PET-OMat-S (machine-learned potential) predicts that rhombohedral CaGaNi$_{2}$ in R-3m has a cell volume per atom of 18 Å^3/atom.
BEEF-vdW predicts that cubic ordered In$_{0.75}$Ga$_{0.25}$ in Pm-3m has a formation energy of 0.0 eV per atom.
BEEF-vdW predicts that tetragonal CrMoNi$_{8}$ in P4/m has a formation energy of 0.0 eV per atom.
r2SCAN gives Ag3TaSSe3 in R3m (-2.25% biaxial strain in the (0001) plane, other dimensions held) a lowest optical phonon frequency at Γ (imaginary shown as negative) of 32.33 cm^-1, an average high-frequency dielectric constant of 5.091 and a mean long-wavelength refractive index of 2.256.
SevenNet-0 (machine-learned potential) gives rhombohedral CGaOSc in R-3m (remark: without LO-TO splitting) a maximum zone-center phonon frequency (no LO-TO splitting) of 580 cm^-1.
LAK gives orthorhombic Cu$_{2}$HfMn$_{2}$Zn in Imm2 a calculated band gap of 0.0 eV.
CHGNet 0.3.0 (machine-learned potential) predicts that TiSi in Cmcm has a lowest optical phonon frequency at Γ (imaginary shown as negative) of 108.1 cm^-1.
GW (G0W0 from r2SCAN) gives triclinic Ge$_{3}$O$_{2}$Se$_{4}$ in P1 ((010) in-plane biaxial strain of -1.2%) a calculated band gap of 2.7 eV.
r2SCAN predicts that rhombohedral MnTi$_{2}$V$_{3}$ in R-3m (remark: without LO-TO splitting) has a maximum zone-center phonon frequency (no LO-TO splitting) of 374 cm^-1.
r2SCAN gives trigonal SSe$_{2}$TeV$_{2}$ in P3m1 (remark: doubtful: it includes the strain energy of another functional's geometry) a formation energy of -0.8 eV per atom.
r2SCAN gives PdRhCo3 in Cmmm (remark: doubtful: it includes the strain energy of another functional's geometry) a formation energy of 0.0 eV per atom.
Stillinger-Weber (force field) predicts that Cd2SSe in I-42d has a lowest optical phonon frequency at Γ (imaginary shown as negative) of 112.5 cm^-1.
r2SCAN gives monoclinic AgIIn$_{2}$S$_{3}$ in Cm (remark: doubtful) a directionally averaged hole effective mass (harmonic mean) of 1.258 m₀.
r2SCAN+D3(BJ) predicts that rhombohedral AlCZr$_{6}$ in R-3 (lattice parameters set to Zr$_{6}$AlO values) has an electronic density of states near the Fermi level (within about 0.2 eV) of 0.911 states/eV per atom.
optB88-vdW predicts that hexagonal Cu$_{2}$Ti in P6/mmm has a cell volume per atom of 13 Å^3/atom.
r2SCAN gives Sc2RuCo3 in R-3m (remark: doubtful: two programs disagree under PBEsol) a net magnetization of 0.7 Bohr magnetons per atom.